crystal	symmetry	case	functional	remark	result	experiment
rock salt HfN	-	(001) slab, 9.1 Å film	PW91	-	vacuum work function 2.3 eV	HfN (Fm-3m): work function 3.7 eV
Ti$_2$V$_2$Mn$_2$FeCo	P4mm	-	SevenNet-0 (machine-learned potential)	-	energy of mixing ΔE$_{mix}$ (reference states: TiVMnFe and TiVMnCo, both in space group P4mm) 16.41 meV/atom	-
In$_2$AlP$_3$	Imm2	(010) slab, 18.2 Å film	HSE06@PBE	-	calculated E$_{gap}$ 1.9 eV	-
Hf$_2$TiS$_3$Se$_3$	P3m1	As incorporated on the Se sublattice (AsSe) (site 1 of 3), 1 in 12	PET-OMat-S+D3(BJ) (machine-learned potential)	-	energy of substitution 1.7 eV	-
IrPtSi$_2$	Pmn2$_1$	(100) slab, 7.1 Å film	DFT-PBEsol	-	surface energy 2.2 J m⁻²	-
NiO	R$\bar{3}$m	Cu incorporated on the Ni sublattice (CuNi), 1 in 14	DFT-PBEsol	-	M$_{tot}$ per cell 1 μB; largest atomic spin magnetic moment 1.293 μB	-
Cu$_2$ZrP$_2$	P$\bar{3}$m1	(0001) slab, 18.2 Å film	WC	-	electronic DOS in a window of about ±0.2 eV centered on the Fermi energy 0.166 states/eV per atom	-
B$_3$N$_2$P	Cm	-	HSE06@PBE	-	calculated widest DOS gap near the Fermi level E$_F$ 2.006 eV; calculated HOMO-LUMO energy gap ΔE$_{HL}$ 2.006 eV	-
WMoSi$_2$C$_4$	P3m1	neutral missing Si atom (VSi) (site 2 of 2), 32-atom cell, from the pure elements	DFT-PBEsol	-	formation energy 6.5 eV	-
ZrV	Pm$\bar{3}$m	-	revPBE	-	electronic DOS in a window of about ±0.4 eV centered on the Fermi energy 1.380 states/eV per atom; spin polarization near the Fermi level -15.60 %; largest atomic spin magnetic moment 1.633 μB	-
Cu3VSe4	P-43m	Te substituting for Se, 1 in 16	DFT-PBE	doubtful: it includes the strain energy of another functional's geometry	energy of substitution 0.5 eV	-
MnFe2Ni9	P4/mmm	Li substituting for Ni (site 4 of 4), 5.56% Li	DFT-PBEsol	-	electronic DOS in a window of about ±0.4 eV centered on the Fermi energy 0.834 states/eV per atom; spin polarization near the Fermi level -31.10 %; M$_{tot}$ per cell 27.66 μB; largest atomic spin magnetic moment 3.208 μB	-